Simulation summary

r2SCAN predicts that La2Co2SnC in Immm, no. 71 has a La 5d contribution to N(E_F) in states per eV per La atom of 1.02, a La 4f contribution to N(E_F) in states per eV per La atom of 0.085, a Co 3d contribution to N(E_F) in states per eV per Co atom of 0.92, a Sn 5s contribution to N(E_F) in states per eV per Sn atom of 0.019, a Sn 5p contribution to N(E_F) in states per eV per Sn atom of 0.35 and a C 2p contribution to N(E_F) in states per eV per C atom of 0.25.

r2SCAN predicts that HfTaSi in I4/mmm, no. 139 has a Hf 5d contribution to N(E_F) in states per eV per Hf atom of 0.45, a Ta 5d contribution to N(E_F) in states per eV per Ta atom of 0.52 and a Si 3p contribution to N(E_F) in states per eV per Si atom of 0.11.

r2SCAN+rVV10 gives LaTh3Bi4 in Cmmm a La 5d contribution to N(E_F) in states per eV per La atom of 0.64, a La 4f contribution to N(E_F) in states per eV per La atom of 0.14, a Th 6d contribution to N(E_F) in states per eV per Th atom of 0.83, a Th 5f contribution to N(E_F) in states per eV per Th atom of 0.45, a Bi 6s contribution to N(E_F) in states per eV per Bi atom of 0.005 and a Bi 6p contribution to N(E_F) in states per eV per Bi atom of 0.090.

r2SCAN predicts that Y3Co2Ni in P4/mmm, no. 123 has an Y 4d contribution to N(E_F) in states per eV per Y atom of 0.42, a Co 3d contribution to N(E_F) in states per eV per Co atom of 0.17 and a Ni 3d contribution to N(E_F) in states per eV per Ni atom of 0.24.